crystal; space group; system; method; remark; 50% accumulation frequency of the lattice thermal conductivity [THz]; Λph at 50% cumulative κph [nm]
4H-silicon carbide; #186; Ag substitutional on Si (AgSi), 4H phase, Si h-site, charge q = 0, 3 unpaired spins, defect density 1e20 cm⁻³, 300 K, BTE-RTA; HSE06 (partly with r2SCAN force constants) + T-matrix and Boltzmann transport; "the same calculation in r2SCAN missed its lab check; leaves out scattering by the defect's spin or reorientation; from a small supercell, whose images affect the defect strongly"; 2.6; 490
w-aluminum nitride; -; B substitutional on Al (BAl), neutral defects, 1 × 10²⁰ cm⁻³, 300 K, RTA; HSE06 (partly with r2SCAN force constants) + T-matrix and Boltzmann transport; the same calculation in r2SCAN missed its lab check; 4.3; 420